{"formula": "a Ge dangling bond (backed by three Si) with added OH near the interface of SiO2 on relaxed Si0.75Ge0.25(001)", "case": "0.6 Å into the Si0.75Ge0.25 from interface 2", "xc": "HSE", "remark": "one site in one model; the site was built around H, so may be tight; a lower structure may be missing; not checked against measurements", "passivation reaction energy (negative if exothermic) exchanging atoms with O₂ molecules and H₂ molecules at a Fermi level at mid-gap of Si₀.₇₅Ge₀.₂₅ [eV]": -3.06, "energy of passivation by H₂O with release of 1/2 H₂ (exothermic if negative), Fermi level at mid-gap of Si₀.₇₅Ge₀.₂₅ [eV]": -0.44}
{"formula": "Si dangling bond (backed by two O and one Si) with added OH near the interface of SiO2 on Si(001) (model 2)", "case": "d_int = 0.9 Å (in a-SiO₂, from interface #1)", "xc": "HSE", "remark": "one site in one model; the defect moves or rebonds away from this site; the site was built around H, so may be tight; a lower structure may be missing; not checked against measurements", "energy of the passivation reaction with O₂ and H₂ molecules as atom reservoirs, Fermi level at the mid-gap of Si, exothermic < 0 [eV]": -3.79, "energy of passivation by H₂O with elimination of 1/2 H₂ (EF midway between the Si VBM and CBM, negative if exothermic) [eV]": -1.18}
{"formula": "In dangling bond (backed by two P and one O) with added OH near the interface of HfO2 on In-terminated InP(001)", "case": "site in InP, distance to interface 2 = 1.0 Å, lower (001) face terminated by cations, next to HfO₂", "xc": "HSE", "remark": "one site in one model; the site was built around H, so may be tight; a lower structure may be missing; the passivant also bonds to other atoms; its depth differs with its charge; not checked against measurements", "passivation reaction energy (negative if exothermic) exchanging atoms with O₂ molecules and H₂ molecules at a Fermi level at mid-gap of InP [eV]": -1.99, "energy of passivation by H₂O with release of 1/2 H₂ (exothermic if negative), Fermi level at mid-gap of InP [eV]": 0.63}
{"formula": "near-interface Ga dangling bond (N3 backbonds) + OH, SiO₂ on polar GaN", "case": "0.6 Å from the SiO₂/Ga-face GaN(0001) interface (interface 1), on the GaN side", "xc": "r²SCAN", "remark": "one site in one model; the site was built around H, so may be tight; a lower structure may be missing; the passivant also bonds to other atoms; not checked against measurements", "passivation reaction energy (negative if exothermic) exchanging atoms with O₂ molecules and H₂ molecules at a Fermi level at mid-gap of GaN [eV]": -3.16, "energy of passivation by H₂O with release of 1/2 H₂ (exothermic if negative), Fermi level at mid-gap of GaN [eV]": -0.68}
{"formula": "a C dangling bond (backed by three Si) with added OH near the interface of SiO2 on the polar faces of 4H-SiC", "case": "0.9 Å into the 4H-SiC from interface 2, the C face, (000-1), of 4H-SiC against SiO2", "xc": "HSE", "remark": "one site in one model; the site was built around H, so may be tight; a lower structure may be missing; its depth differs with its charge; not checked against measurements", "passivation reaction energy (negative if exothermic) exchanging atoms with O2 molecules and H2 molecules (Fermi level at mid-gap of 4H-SiC) [eV]": -2.28, "passivation reaction energy (negative if exothermic) from H₂O, releasing 1/2 H₂, Fermi level at mid-gap of 4H-SiC [eV]": 0.34}